Simulation summary

Task: estimate the r2SCAN+rVV10 with HSE06 band edges result for Ni2Ge(101) on top of PbSe(111) (remark: this method failed a lab check: a barrier's change between two metals on one substrate).
Answer: Schottky barrier Φp 0.25 eV

Task: estimate the r2SCAN+rVV10 with HSE06 band edges result for an InGaO3(11-20)/cubic CdS(110) heterostructure.
Answer: valence band offset (film relative to the substrate) -1.31 eV and conduction band offset (film relative to the substrate) -0.12 eV

Task: estimate the r2SCAN+rVV10 result for a ScAl3(100)/InBr(010) stack (remark: this method failed a lab check: work of separation).
Answer: interface separation energy 0.67 J m-2

Task: estimate the r2SCAN+rVV10 result for a TaB2(10-12)/TaRu(101) stack.
Answer: interface separation energy 4.25 J m-2, shortest interatomic distance across the interface 2.12 angstrom and contact potential difference Φ(film) − Φ(substrate) 0.34 eV

Q: What does r2SCAN+rVV10 give for Pnma Ni2Ge(101) on Fm-3m Pt(110)?
A: The interface separation energy is 4.01 J m-2, the shortest interatomic distance across the interface is 2.44 angstrom and the contact potential difference Φ(film) − Φ(substrate) is -0.48 eV.

Task: estimate the r2SCAN meta-GGA result for GaN(10-10) with an AuCu overlayer.
Answer: interfacial energy 1.62 J m-2

Task: estimate the r2SCAN+rVV10 with HSE06 band edges result for Pm-3m FeCo(110) on I-42d ZnSnAs2(110) (remark: this method failed a lab check: a barrier's change between two metals on one substrate).
Answer: Schottky barrier Φn -0.07 eV and Schottky barrier Φp 0.71 eV

Q: What does r2SCAN meta-GGA give for InGaP2(110) with an YB12 overlayer?
A: The interfacial energy is 1.59 J m-2.

Task: estimate the r2SCAN with HSE06 band edges result for Si(110) with a Rh3Te2 overlayer (remark: this method failed its lab check).
Answer: Schottky barrier Φn 0.62 eV and Schottky barrier Φp 0.50 eV

Task: estimate the r2SCAN with HSE06 band edges result for O-terminated diamond(110) with a WSi2 overlayer (remark: this method failed its lab check).
Answer: Schottky barrier Φn 3.66 eV and Schottky barrier Φp 1.64 eV

Q: What does r2SCAN with HSE06 band edges give for β-Ga2O3(010) with a NiAs overlayer (remark: this method failed its lab check)?
A: The Schottky barrier Φn is 1.42 eV and the Schottky barrier Φp is 2.77 eV.

Task: estimate the r2SCAN+rVV10 result for a Pt2Te3(0001)/rhombohedral CuAlO2(01-12) stack (remark: this method failed a lab check: work of separation).
Answer: interface separation energy 0.42 J m-2

Q: What does r2SCAN+rVV10 with HSE06 band edges give for 1L-HfSe2 on a Nb2CS2 electrode (remark: this method failed a lab check: a barrier's change between two contacts, against spectra)?
A: The Schottky barrier Φn is 0.904 eV and the Schottky barrier Φp is 0.232 eV.

Q: What does r2SCAN meta-GGA give for substitutional Nb on the Ti site at the C49-TiSi2(010)/Si0.5Ge0.5(001) interface (1.62·10¹⁴ at./cm²) (remark: an idealized interface; this method failed its lab check)?
A: The relative energy (Si site in bulk-like Si0.5Ge0.5 vs. main interface site) is 4.41 eV, the energy of an interstitial in bulk Si0.5Ge0.5 relative to the main interface site is 4.47 eV, the substitutional impurity energy on the Ti site in the second atomic layer of C49-TiSi2, relative to the main interface site is 0.00 eV and the site energy of the impurity at a bulk Ti lattice site in C49-TiSi2 with respect to the main interface site is 0.32 eV.

Q: What does r2SCAN meta-GGA give for a CuTi gate on amorphous SiO2 (remark: a learned potential made the glass)?
A: The EWF is 3.865 eV and the Φm of the separated electrode is 3.718 eV.

Q: What does r2SCAN+rVV10 give for ScB2(10−11) covered by NiAl(110)?
A: The work of interfacial separation per unit area is 2.93 J m-2, the work of adhesion Wad (at most 2γ_metal) is 2.93 J m-2, the contact angle is 62 deg and the equilibrium interface separation deq is 1.83 angstrom.